Calculated properties

formula & space group & system & theory & remark & result \\
\hline
α-Ti & P63/mmc & +6.75% shear strain between [0001] and [11-20] & PET-OMat-S (machine-learned potential) & - & energy difference ΔE with respect to the unstrained lattice 10.25 meV/atom; shear stress component 2.670 GPa \\
In$_{2}$Al$_{5}$Sb$_{6}$As & R3m & -1.5% biaxial strain parallel to (0001) & r²SCAN & - & energy difference ΔE with respect to the unstrained lattice 5.035 meV/atom; mean in-plane stress (negative in compression) -1.819 GPa \\
SrCaPb & Pnma & under +3.6% shear between [010] and [001] & PBEsol & - & energy difference ΔE with respect to the unstrained lattice 3.296 meV/atom; shear stress component 0.848 GPa \\
CaZnSiGeN$_{4}$ & I-4 & biaxially strained by +2% in the (001) plane, cell otherwise fixed & r²SCAN & - & energy difference ΔE with respect to the unstrained lattice 10.54 meV/atom; mean in-plane stress (negative in compression) 7.014 GPa \\
C$_{5}$H$_{13}$N$_{3}$O$_{3}$ & P-1 & +1% biaxial strain parallel to (001) & PET-OMat-S+D3(BJ) (machine-learned potential) & - & energy difference ΔE with respect to the unstrained lattice 0.276 meV/atom; mean in-plane stress (negative in compression) 0.488 GPa \\
Mg$_{6}$Zn$_{3}$HgS$_{2}$Te$_{8}$ & Cm & -1% biaxial strain parallel to (100) & r²SCAN & - & energy difference ΔE with respect to the unstrained lattice 1.471 meV/atom; mean in-plane stress (negative in compression) -0.794 GPa \\
Sr$_{2}$CuO$_{2}$I & R-3m & -0.8% biaxial strain parallel to (0001) & WC & - & energy difference ΔE with respect to the unstrained lattice 0.958 meV/atom; mean in-plane stress (negative in compression) -0.834 GPa \\
C6H2Ga2Cl2O4 & P-1 & +0.8% uniaxial strain along [100] & r2SCAN+D3(BJ) & - & energy difference ΔE with respect to the unstrained lattice 0.002 meV/atom; axial stress under uniaxial loading (tensile positive) 0.013 GPa \\
Pb$_{3}$MgSe$_{4}$ & R-3m & uniaxial strain ∥ [1-100]: -1.5% & PET-OMAD-S (machine-learned potential) & - & energy difference ΔE with respect to the unstrained lattice 0.744 meV/atom; axial stress under uniaxial loading (tensile positive) -0.608 GPa \\
Cs4CdZnGe2 & C2/m & +3% biaxial strain in the (001) plane & PBEsol & - & energy difference ΔE with respect to the unstrained lattice 4.411 meV/atom; mean in-plane stress (negative in compression) 0.599 GPa \\
La$_{3}$TiSb$_{5}$ & P6$_{3}$/mcm & uniaxial ε_[11-20] = -3%, ε$_{⊥}$ = 0 & PET-OMAD-S (machine-learned potential) & - & energy difference ΔE with respect to the unstrained lattice 7.231 meV/atom; axial stress under uniaxial loading (tensile positive) -3.042 GPa \\
inverse perovskite Sr$_{3}$SnO & - & -1% biaxial strain parallel to (001) & r²SCAN & - & energy difference ΔE with respect to the unstrained lattice 1.985 meV/atom; mean in-plane stress (negative in compression) -1.076 GPa \\
Ge$_{3}$Si$_{3}$N$_{8}$ & R3 & uniaxial strain ∥ [0001]: +1.5% & PET-MAD-S 1.6 (machine-learned potential) & - & energy difference ΔE with respect to the unstrained lattice 3.100 meV/atom; axial stress under uniaxial loading (tensile positive) 6.540 GPa \\
In$_{2}$Al$_{2}$PAs$_{3}$ & Cmm2 & +3% biaxial strain parallel to (001) & PBEsol+D3(BJ) & - & energy difference ΔE with respect to the unstrained lattice 11.55 meV/atom; mean in-plane stress (negative in compression) 2.551 GPa \\
Bi$_{4}$STe$_{5}$ & Cm & under +2.25% shear between [010] and [001] & MACE-MPA-0+D3(BJ) (machine-learned potential) & - & energy difference ΔE with respect to the unstrained lattice 1.099 meV/atom; shear stress component 0.479 GPa \\
TiAu$_{4}$ & I4/m & uniaxial ε_[110] = +3%, ε$_{⊥}$ = 0 & SevenNet-0 (machine-learned potential) & - & energy difference ΔE with respect to the unstrained lattice 7.006 meV/atom; axial stress under uniaxial loading (tensile positive) 4.065 GPa \\
Ba3Nb2SnO9 & P-3m1 & -1% biaxial strain in the (10-10) plane & SevenNet-0 (machine-learned potential) & - & energy difference ΔE with respect to the unstrained lattice 2.186 meV/atom; mean in-plane stress (negative in compression) -2.411 GPa \\
SnGe & Amm2 & uniaxial strain ∥ [100]: -1.5% & PBEsol & doubtful & energy difference ΔE with respect to the unstrained lattice 1.999 meV/atom \\
MgAl$_{2}$O$_{4}$ & R3m & uniaxial strain ∥ [11-20]: -1.2% & r²SCAN & - & energy difference ΔE with respect to the unstrained lattice 1.259 meV/atom; axial stress under uniaxial loading (tensile positive) -3.590 GPa \\
Ag$_{2}$ZnGa$_{2}$S$_{5}$ & Cm & -1% biaxial strain parallel to (001) & PET-MAD-S 1.6 (machine-learned potential) & - & energy difference ΔE with respect to the unstrained lattice 1.073 meV/atom; mean in-plane stress (negative in compression) -0.810 GPa \\
Hf6PtSn & P-3 & +4.5% biaxial strain in the (0001) plane, other dimensions held & PET-OMat-S (machine-learned potential) & - & energy difference ΔE with respect to the unstrained lattice 64.51 meV/atom; mean in-plane stress (negative in compression) 9.979 GPa \\
Sc$_{6}$WO$_{12}$ & R-3 & uniaxial strain ∥ [1-100]: +1% & MACE-MPA-0 (machine-learned potential) & - & energy difference ΔE with respect to the unstrained lattice 0.644 meV/atom; axial stress under uniaxial loading (tensile positive) 1.764 GPa \\
Mn$_{2}$Fe$_{9}$Co & P-6m2 & uniaxial ε_[0001] = -4.5%, ε$_{⊥}$ = 0 & PET-OMat-S (machine-learned potential) & - & energy difference ΔE with respect to the unstrained lattice 33.72 meV/atom; axial stress under uniaxial loading (tensile positive) -25.77 GPa \\
MnNi$_{5}$Fe$_{2}$ & I4/mmm & -1% biaxial strain parallel to (001) & MEAM (force field) & - & energy difference ΔE with respect to the unstrained lattice 2.258 meV/atom; mean in-plane stress (negative in compression) -3.226 GPa \\
antiperovskite La$_{3}$InN & - & +3% biaxial strain parallel to (001) & PET-OMat-S (machine-learned potential) & - & energy difference ΔE with respect to the unstrained lattice 19.16 meV/atom; mean in-plane stress (negative in compression) 3.570 GPa \\
rhombohedral As & - & +1.2% biaxial strain parallel to (0001) & r2SCAN+D3(BJ) & - & energy difference ΔE with respect to the unstrained lattice 2.881 meV/atom; mean in-plane stress (negative in compression) 1.745 GPa \\
ScCo$_{2}$C & P6$_{2}$22 & uniaxial strain ∥ [1-100]: -1.2% & SevenNet-0 (machine-learned potential) & - & energy difference ΔE with respect to the unstrained lattice 0.430 meV/atom; axial stress under uniaxial loading (tensile positive) -1.004 GPa \\
TiCo & Pm-3m & -3.6% uniaxial strain along [111], other dimensions held & PET-OMat-S (machine-learned potential) & - & energy difference ΔE with respect to the unstrained lattice 13.96 meV/atom; axial stress under uniaxial loading (tensile positive) -9.711 GPa \\
delafossite LaCuO$_{2}$ & R-3m & +3% biaxial strain parallel to (11-20) & PET-MAD-S 1.6+D3(BJ) (machine-learned potential) & - & energy difference ΔE with respect to the unstrained lattice 18.03 meV/atom; mean in-plane stress (negative in compression) 5.257 GPa \\
AgIn$_{3}$As$_{2}$Te$_{2}$ & P-4m2 & under +1.5% shear between [001] and [100] & LDA & - & energy difference ΔE with respect to the unstrained lattice 0.529 meV/atom; shear stress component 0.384 GPa \\
Y$_{3}$Pd$_{2}$In$_{3}$ & P-62m & -0.8% biaxial strain parallel to (0001) & PET-MAD-S 1.6 (machine-learned potential) & - & energy difference ΔE with respect to the unstrained lattice 0.904 meV/atom; mean in-plane stress (negative in compression) -0.766 GPa \\
ZrO2 & P42/nmc & +0.75% shear strain between [001] and [110] & r²SCAN & - & energy difference ΔE with respect to the unstrained lattice 0.077 meV/atom; shear stress component 0.227 GPa \\